Calculated properties

Crystal & Case & Functional & Electron affinity (EA) [eV] \\
\hline
ullmannite-type IrBiTe & (001) face, 16.3 Å film & DFT-r2SCAN & 4.51 \\